La3TiO6 (P-1, triclinic); r2SCAN+U; theoretical least direct gap 1.01 eV
LiFeSi2O6 (C2); r2SCAN+U; shear modulus 32 GPa; Young's modulus 78 GPa